First-principles data

According to EAM (force field), Mo2TaTi(110) surface (space group P4mm) (t_film = 6.7 Å) has a γ_surf of 1.9 J/m².
According to PBEsol+SOC, InCu2Mn(110) surface (space group Fm-3m) (t_film = 8.6 Å) (remark: doubtful: it includes the strain energy of another functional's geometry) has a γ_surf of 1.3 J/m².
According to vdW-DF3-opt1, BiBaS2F(100) surface (space group P4/nmm) (t_film = 10.3 Å) (remark: doubtful: it includes the strain energy of another functional's geometry) has a γ_surf of 0.7 J/m².
At the HISS level, RhCaAsF(101) surface (space group P4/nmm) (t_film = 10.8 Å) (remark: doubtful: it includes the strain energy of another functional's geometry) shows a γ_surf of 0.7 J/m².
According to PBEsol, Cu2Ag7(100) surface (space group P-1) (t_film = 9.6 Å) (remark: doubtful: a label or description may not fit the structure that was computed) has a γ_surf of 1.3 J/m².
At the r2SCAN level, the (10-10) surface of Mg3PtAl3Ge2 (space group P-62m) (17.5 Å film) shows a γ_surf of 1.0 J/m².
At the r2SCAN+rVV10 level, In5NiPd4(110) surface (space group P4/mmm) (t_film = 6.8 Å) shows a γ_surf of 1.2 J/m².
According to PBEsol, Al6AuPd5(001) surface (space group P2/m) (t_film = 13.0 Å) has a γ_surf of 1.3 J/m².